Calculated properties

Calculations on Ac4Cu3WO12 in R-3c with r2SCAN+U yield a density of 9.28 g/cm³ and an energy above competing phases of 47 meV/atom.